First-principles data

When Hf9Si8N16 [P6_3/mcm] is calculated with DFT (r2SCAN), the atomic volume is 12.5 Å^3/atom. When Sr4Sb6O19 [Pn-3] is calculated with DFT (r2SCAN) (remark: with most of the surface rearranged), the crystal elongation from the Wulff construction is 1, the equilibrium crystal shape (ECS) flatness is 1, the Wulff-shape surface energy Σγ_hkl A_hkl/ΣA_hkl is 1.22 J/m2, the energy of formation of a 5 nm nanocrystal is -1.974 eV atom⁻¹ and the particle sphericity from the Wulff construction is 0.97. When B6AsP5 [C2] is calculated with an optimally tuned hybrid with spin-orbit coupling, the calculated electronic band gap is 2.02 eV. When Dy12TiSi11O41 [Cm] is calculated with DFT (r2SCAN), the B_0 is 147 GPa. We ran vdW-DF-cx on Y2Sc2O4(OH)2Se [Cmmm] and found that its calculated minimum direct energy gap is 1.95 eV. When Hg2Ni3O8 [C2/m] is calculated with r2SCAN+U, the elastic shear modulus is 47 GPa and the elastic modulus (E) is 129 GPa. When MnCoB2 [P-1] is calculated with DFT (r2SCAN), the E_f is -0.34 eV atom⁻¹. We ran DFT (r2SCAN) on a MnN(001) slab [P4] (remark: on the second side of (001), with the saddle 0.28 eV below the gas) and found that its ΔE‡_diss from H2O(g) (r²SCAN) is 0.00 eV. When CaAl2SiO6 [C2] is calculated with DFT (r2SCAN), the elastic shear modulus is 88 GPa and the elastic modulus (E) is 222 GPa. We ran DFT (r2SCAN) on K3Ga3As4O12 [I-43d] and found that its E_f is -1.78 eV atom⁻¹. We ran DFT (r2SCAN) on Ru2MnSn [Cmcm] and found that its theoretical density is 10.39 g/cm^3, its energy above the lowest-energy combination of other phases is 51 meV per atom, its atomisation energy per atom is 4.94 eV atom⁻¹ and its density of states at the Fermi energy is 0.61 per eV per atom. We ran DFT (r2SCAN) on SrZrGeO5 [C2/c] and found that its atomic volume is 14.1 Å^3/atom. When the (311) surface of ZrSn2 [Fddd] is calculated with RPBE, the adsorption energy of atomic hydrogen at the GGA-RPBE level is -0.24 eV. When Mg6As3P [Ia-3] is calculated with DFT (r2SCAN), the atomic volume is 23.0 Å^3/atom. We ran DFT (r2SCAN) on L21 Fe2TaAl and found that its theoretical density is 10.55 g/cm^3, its energy above the lowest-energy combination of other phases is -37 meV per atom and its atomisation energy per atom is 5.50 eV atom⁻¹. When AgCuI2 [I-42d] is calculated with DFT (r2SCAN), the calculated electronic band gap is 1.47 eV. We ran DFT (r2SCAN) on ZnBe2S3 [Cc] and found that its E_f is -1.12 eV atom⁻¹. We ran DFT (PBEsol) on Ba4As3 [I-43d] and found that its atomic volume is 33.7 Å^3/atom. When Fe2VO4(AsO4) [Amm2] is calculated with r2SCAN+U, the E_f is -1.80 eV atom⁻¹. When CdB14As4P12 [P-42m] is calculated with DFT (PBEsol), the atomic volume is 13.1 Å^3/atom. When Ba4Sc2Si2O11 [R-3m] is calculated with hybrid DFT (HSE06), the calculated minimum direct energy gap is 5.91 eV, the theoretical density is 5.28 g/cm^3 and the energy above the lowest-energy combination of other phases is 14 meV per atom. We ran DFT (r2SCAN) on the (101) surface of LiBeVO4 [I-4] and found that its surface energy is 0.74 J/m2. We ran DFT (r2SCAN) on Hf3Cu2Ag [P4/nmm] and found that its atomic volume is 17.6 Å^3/atom. When Ca3Ga2P4 [Pnnm] is calculated with DFT (r2SCAN), the theoretical density is 3.21 g/cm^3, the energy above the lowest-energy combination of other phases is -7 meV per atom and the atomisation energy per atom is 3.89 eV atom⁻¹. Experiment gives Ca3Ga2P4 (monoclinic, C2/c) a density of 3.174 g/cm³ (single crystal, 200 K, X-ray density).